gaseous SiF2(NH2)2, name: diaminodifluorosilane
functional: G0W0@ωB97X-D3(BJ)//ωB97X-D3(BJ)
binding energy of occupied level 1 (counted from the highest, with levels of like energy grouped): 11.0 eV
binding energy of occupied level 2 (counted from the highest, with levels of like energy grouped): 14.5 eV
binding energy of occupied level 3 (counted from the highest, with levels of like energy grouped): 15.0 eV
binding energy of occupied level 4 (counted from the highest, with levels of like energy grouped): 15.5 eV
binding energy of occupied level 5 (counted from the highest, with levels of like energy grouped): 16.4 eV
binding energy of occupied level 6 (counted from the highest, with levels of like energy grouped): 16.9 eV

gaseous In(NHMe), name: (methylamido)indium
functional: G0W0@ωB97X-D3(BJ)//ωB97X-D3(BJ)
binding energy of occupied level 1 (counted from the highest, with levels of like energy grouped): 8.1 eV

gaseous Mo(C4H6), name: (butadiene)molybdenum
functional: G0W0@ωB97X-D3(BJ)//ωB97X-D3(BJ)
remark: not checked against measurements; a ground state's spin is unsure
binding energy of occupied level 1 (counted from the highest, with levels of like energy grouped): 5.8 eV
binding energy of occupied level 2 (counted from the highest, with levels of like energy grouped): 6.6 eV
binding energy of occupied level 3 (counted from the highest, with levels of like energy grouped): 7.1 eV
binding energy of occupied level 4 (counted from the highest, with levels of like energy grouped): 7.8 eV
binding energy of occupied level 5 (counted from the highest, with levels of like energy grouped): 8.2 eV
binding energy of occupied level 6 (counted from the highest, with levels of like energy grouped): 9.1 eV

gaseous GeMeI2, name: diiodo(methyl)germanium
functional: G0W0@ωB97X-D3(BJ)//ωB97X-D3(BJ)
remark: not checked against measurements
binding energy of occupied level 1 (counted from the highest, with levels of like energy grouped): 8.3 eV
binding energy of occupied level 2 (counted from the highest, with levels of like energy grouped): 9.6 eV
binding energy of occupied level 3 (counted from the highest, with levels of like energy grouped): 9.9 eV
binding energy of occupied level 4 (counted from the highest, with levels of like energy grouped): 9.9 eV
binding energy of occupied level 5 (counted from the highest, with levels of like energy grouped): 10.3 eV
binding energy of occupied level 6 (counted from the highest, with levels of like energy grouped): 10.8 eV

gaseous GaCl2Br, name: bromodichlorogallium
functional: G0W0@ωB97X-D3(BJ)//ωB97X-D3(BJ)
binding energy of occupied level 1 (counted from the highest, with levels of like energy grouped): 11.5 eV

gaseous SiF4(thf), name: tetrafluoro(tetrahydrofuran)silicon
functional: G0W0@ωB97X-D3(BJ)//ωB97X-D3(BJ)
binding energy of occupied level 1 (counted from the highest, with levels of like energy grouped): 11.3 eV
binding energy of occupied level 2 (counted from the highest, with levels of like energy grouped): 12.7 eV
binding energy of occupied level 3 (counted from the highest, with levels of like energy grouped): 12.9 eV
binding energy of occupied level 4 (counted from the highest, with levels of like energy grouped): 13.2 eV
binding energy of occupied level 5 (counted from the highest, with levels of like energy grouped): 13.3 eV
binding energy of occupied level 6 (counted from the highest, with levels of like energy grouped): 14.8 eV

gaseous CO2, name: carbon dioxide
functional: G0W0@ωB97X-D3(BJ)//ωB97X-D3(BJ)
binding energy of occupied level 1 (counted from the highest, with levels of like energy grouped): 13.9 eV
binding energy of occupied level 2 (counted from the highest, with levels of like energy grouped): 18.0 eV
binding energy of occupied level 3 (counted from the highest, with levels of like energy grouped): 18.2 eV
binding energy of occupied level 4 (counted from the highest, with levels of like energy grouped): 19.4 eV

gaseous SiMe2(NH2), name: amidodimethylsilicon
functional: G0W0@ωB97X-D3(BJ)//ωB97X-D3(BJ)
remark: not checked against measurements
binding energy of occupied level 1 (counted from the highest, with levels of like energy grouped): 7.1 eV
binding energy of occupied level 2 (counted from the highest, with levels of like energy grouped): 10.2 eV
binding energy of occupied level 3 (counted from the highest, with levels of like energy grouped): 10.9 eV
binding energy of occupied level 4 (counted from the highest, with levels of like energy grouped): 10.9 eV
binding energy of occupied level 5 (counted from the highest, with levels of like energy grouped): 11.2 eV
binding energy of occupied level 6 (counted from the highest, with levels of like energy grouped): 12.4 eV